Simulation summary

[collision-limit rate theory on PBE0-D3(BJ)//ωB97X-D3(BJ)] gas-phase ligand exchange between Hf(CH₃O)₂(CH₃)₂ and Al(CH₃)₃ to form Hf(CH₃O)(CH₃)₃ and Al(CH₃O)(CH₃)₂ (remark: not checked against measurements; no saddle was found, and the real rate may be far lower; the pair may be trapped as a complex): decadic logarithm of an upper limit on the reaction rate constant in cm³ per molecule per second at 100 °C in the high-pressure limit = -16.1, decadic logarithm of an upper limit on the reaction rate constant in cm³ per molecule per second at 200 °C in the high-pressure limit = -14.6, decadic logarithm of an upper limit on the reaction rate constant in cm³ per molecule per second at 300 °C in the high-pressure limit = -13.5, decadic logarithm of an upper limit on the reaction rate constant in cm³ per molecule per second at 400 °C in the high-pressure limit = -12.8
[collision theory for hard spheres 5 Å across] gas-phase reaction between Nb(CH₃O)₅ and atomic Cl yielding Nb(CH₃O)₄(HCHO) and HCl by abstraction (remark: not checked against measurements; no saddle was found, and the real rate may be far lower): decadic logarithm of an upper limit on the reaction rate constant in cm³ per molecule per second at 100 °C in the high-pressure limit = -9.4, decadic logarithm of an upper limit on the reaction rate constant in cm³ per molecule per second at 200 °C in the high-pressure limit = -9.4, decadic logarithm of an upper limit on the reaction rate constant in cm³ per molecule per second at 300 °C in the high-pressure limit = -9.3, decadic logarithm of an upper limit on the reaction rate constant in cm³ per molecule per second at 400 °C in the high-pressure limit = -9.3
[collision-limit rate theory on ωB97M-V//ωB97X-D3(BJ)] the gas-phase ligand exchange ScBr3 + Ga(CH3)3 → Sc(CH3)Br2 + Ga(CH3)2Br (remark: not checked against measurements; no saddle was found, and the real rate may be far lower): decadic logarithm of an upper limit on the reaction rate constant in cm³ per molecule per second at 100 °C in the high-pressure limit = -15.8, decadic logarithm of an upper limit on the reaction rate constant in cm³ per molecule per second at 200 °C in the high-pressure limit = -14.1, decadic logarithm of an upper limit on the reaction rate constant in cm³ per molecule per second at 300 °C in the high-pressure limit = -13.0, decadic logarithm of an upper limit on the reaction rate constant in cm³ per molecule per second at 400 °C in the high-pressure limit = -12.2
[collision-limit rate theory on PBE0-D3(BJ)//ωB97X-D3(BJ)] protolysis reaction GaF₃(g) + HN(CH₃)₂(g) → Ga(N(CH₃)₂)F₂(g) + HF(g) (remark: the same calculation in ωB97M-V missed its lab check on rates; no saddle was found, and the real rate may be far lower; the pair may be trapped as a complex): decadic logarithm of an upper limit on the reaction rate constant in cm³ per molecule per second at 100 °C in the high-pressure limit = -12.7, decadic logarithm of an upper limit on the reaction rate constant in cm³ per molecule per second at 200 °C in the high-pressure limit = -12.2, decadic logarithm of an upper limit on the reaction rate constant in cm³ per molecule per second at 300 °C in the high-pressure limit = -11.8, decadic logarithm of an upper limit on the reaction rate constant in cm³ per molecule per second at 400 °C in the high-pressure limit = -11.5
[collision-limit rate theory on CCSD(T)//ωB97X-D3(BJ)] gas-phase ligand exchange between Sc(C₂H₅)Br₂ and Zn(C₂H₅)₂ to form Sc(C₂H₅)₂Br and Zn(C₂H₅)Br (remark: not checked against measurements; no saddle was found, and the real rate may be far lower): decadic logarithm of an upper limit on the reaction rate constant in cm³ per molecule per second at 100 °C in the high-pressure limit = -17.2, decadic logarithm of an upper limit on the reaction rate constant in cm³ per molecule per second at 200 °C in the high-pressure limit = -15.6, decadic logarithm of an upper limit on the reaction rate constant in cm³ per molecule per second at 300 °C in the high-pressure limit = -14.6, decadic logarithm of an upper limit on the reaction rate constant in cm³ per molecule per second at 400 °C in the high-pressure limit = -13.8
[collision-limit rate theory on CCSD(T)//ωB97X-D3(BJ)] the gas-phase ligand exchange ZrCl4 + Ga(CH3)3 → Zr(CH3)Cl3 + Ga(CH3)2Cl (remark: not checked against measurements; no saddle was found, and the real rate may be far lower): decadic logarithm of an upper limit on the reaction rate constant in cm³ per molecule per second at 100 °C in the high-pressure limit = -14.2, decadic logarithm of an upper limit on the reaction rate constant in cm³ per molecule per second at 200 °C in the high-pressure limit = -12.9, decadic logarithm of an upper limit on the reaction rate constant in cm³ per molecule per second at 300 °C in the high-pressure limit = -12.0, decadic logarithm of an upper limit on the reaction rate constant in cm³ per molecule per second at 400 °C in the high-pressure limit = -11.4
[collision-limit rate theory on CCSD(T)//ωB97X-D3(BJ)] gas-phase ligand exchange between Zr(CH₃)Cl₃ and Al(CH₃)₃ to form Zr(CH₃)₂Cl₂ and Al(CH₃)₂Cl (remark: not checked against measurements; no saddle was found, and the real rate may be far lower): decadic logarithm of an upper limit on the reaction rate constant in cm³ per molecule per second at 100 °C in the high-pressure limit = -12.4, decadic logarithm of an upper limit on the reaction rate constant in cm³ per molecule per second at 200 °C in the high-pressure limit = -11.5, decadic logarithm of an upper limit on the reaction rate constant in cm³ per molecule per second at 300 °C in the high-pressure limit = -11.0, decadic logarithm of an upper limit on the reaction rate constant in cm³ per molecule per second at 400 °C in the high-pressure limit = -10.6
[collision-limit rate theory on r²SCAN-D4//ωB97X-D3(BJ)] gas-phase ligand exchange between ScCl₃ and Ga(CH₃)₃ to form Sc(CH₃)Cl₂ and Ga(CH₃)₂Cl (remark: not checked against measurements; no saddle was found, and the real rate may be far lower): decadic logarithm of an upper limit on the reaction rate constant in cm³ per molecule per second at 100 °C in the high-pressure limit = -17.8, decadic logarithm of an upper limit on the reaction rate constant in cm³ per molecule per second at 200 °C in the high-pressure limit = -15.7, decadic logarithm of an upper limit on the reaction rate constant in cm³ per molecule per second at 300 °C in the high-pressure limit = -14.4, decadic logarithm of an upper limit on the reaction rate constant in cm³ per molecule per second at 400 °C in the high-pressure limit = -13.4